Calculated properties

oxygen interstitial (O_i) in amorphous InGaZnO4, at a site where it rests at charge 0 as a peroxide ion, with O bonded to Ga at 1.96 Å, Zn at 2.07 Å, In at 2.38 Å, and O bonded to Ga at 2.05 Å, Ga at 2.12 Å, In at 2.38 Å | HISS (remark: a learned potential made the glass; not checked against measurements, and a related check on crystals missed; a single hole may be bound too weakly; one site in one model; includes a lasting rearrangement of the glass) | transition level below conduction band (0/-1) 1.02 eV | transition level below conduction band (-1/-2) 2.06 eV | transition level above valence band (0/-1) 2.53 eV | transition level above valence band (-1/-2) 1.50 eV
amorphous SiO2 with 4.1 OH per nm², C atom (in a molecule with no bond to the surface; bonded to H, 2 C and Ru; C-C 1.42 Å, C-Ru 2.22 Å; one of 6 alike) of intact adsorbed (benzene)(1,3-cyclohexadiene)ruthenium, coverage 0.69 per nm² | PBEsol ΔSCF on r²SCAN+rVV10 geometries (remark: not checked against measurements; one small patch, and a learned potential made the glass; the surface is metastable, as it has a lower form) | core-level C 1s binding-energy shift (relative to C bonded to H, 2 C and Ru in gaseous Ru(C6H6)(chd), 1.42, 1.42 and 2.21 Å from its heavy neighbours) -0.12 eV